First-principles data

ilmenite-type LiTaO3 by r²SCAN+rVV10 -> density 7.12 g/cm³, energy above competing phases 59 meV/atom, cohesive energy 6.63 eV/atom [experiment: LiTaO3 (R3c): density = 7.456 g/cm³ (single crystal, congruent composition)]
cubic antiperovskite Li3HS by DFT-r2SCAN -> density 1.64 g/cm³, energy above competing phases 57 meV/atom, cohesive energy 3.04 eV/atom
Hg4Cl3 (space group #12) by r²SCAN+rVV10 -> density 8.13 g/cm³, energy above competing phases 16 meV/atom, cohesive energy 1.60 eV/atom
aragonite-type LaBO3 by DFT-r2SCAN -> density 5.30 g/cm³, energy above competing phases -69 meV/atom, cohesive energy 7.07 eV/atom [experiment: LaBO3 (high-temperature monoclinic, P21/m): density = 5.06 g/cm³ (directly measured density)]
Ca4BiAsI2 (space group #166) by DFT-PBEsol -> density 4.53 g/cm³
LiMg2TcN4 (space group #31) by DFT-r2SCAN -> density 3.48 g/cm³, energy above competing phases -22 meV/atom, cohesive energy 4.50 eV/atom
KAg4Sb2 (space group #166) by DFT-r2SCAN -> density 6.72 g/cm³, energy above competing phases 5 meV/atom, cohesive energy 2.67 eV/atom, states at Fermi level 0.26 per eV per atom
AlTeBr3Cl4 (space group R3m) by r²SCAN+D4 -> density 2.83 g/cm³
NaAlTe2 (space group #122) by DFT-r2SCAN -> density 3.74 g/cm³, cohesive energy 3.14 eV/atom
RbICl (space group #139) by r²SCAN+rVV10 -> density 3.51 g/cm³, cohesive energy 2.71 eV/atom
InSnSeCl (space group #31) by vdW-DF3-opt2 -> density 5.21 g/cm³
Li2MgH4 (space group #65) by r²SCAN+rVV10 -> density 1.00 g/cm³, energy above competing phases 41 meV/atom, cohesive energy 2.41 eV/atom
Cr3As (space group #223) by DFT-r2SCAN -> density 7.31 g/cm³, energy above competing phases 271 meV/atom, cohesive energy 3.26 eV/atom, states at Fermi level 0.59 per eV per atom
NaAgIn4Pb (space group P4/mmm) by r²SCAN+rVV10 -> density 7.50 g/cm³, energy above competing phases 34 meV/atom, cohesive energy 2.66 eV/atom, states at Fermi level 0.40 per eV per atom
CaY2CBr4 (space group #164) by DFT-r2SCAN -> density 4.18 g/cm³, energy above competing phases 46 meV/atom, cohesive energy 4.70 eV/atom
RhAuAl4 (space group #141) by DFT-r2SCAN -> density 6.48 g/cm³, energy above competing phases 72 meV/atom, cohesive energy 4.48 eV/atom, states at Fermi level 0.38 per eV per atom
HgAlF4 (space group #2) by DFT-r2SCAN -> density 5.63 g/cm³, energy above competing phases 33 meV/atom, cohesive energy 4.26 eV/atom
SnSe (space group #160) by DFT-r2SCAN -> density 5.89 g/cm³, energy above competing phases 42 meV/atom, cohesive energy 3.31 eV/atom [experiment: SnSe (Pnma): cohesive energy = 3.21 eV per atom (heats of formation); SnSe (orthorhombic, Pnma): density = 6.18 g/cm³]
Sr(HF)2(HF2)F (space group #1) by DFT-r2SCAN -> density 2.96 g/cm³, cohesive energy 4.00 eV/atom
ScCuCd (space group #189) by DFT-PBEsol -> density 6.90 g/cm³, states at Fermi level 0.82 per eV per atom
KInSnTe4 (space group #71) by r²SCAN+rVV10 -> density 5.61 g/cm³, energy above competing phases 193 meV/atom, cohesive energy 2.83 eV/atom, states at Fermi level 0.30 per eV per atom
OsReO6 (space group #123) by DFT-r2SCAN -> density 7.49 g/cm³
BaC8 (space group #191) by DFT-r2SCAN -> density 3.44 g/cm³, cohesive energy 7.10 eV/atom, states at Fermi level 0.212 per eV per atom
TlBiS2 (space group P63/mmc) by DFT-r2SCAN -> density 7.27 g/cm³, energy above competing phases -22 meV/atom, cohesive energy 3.06 eV/atom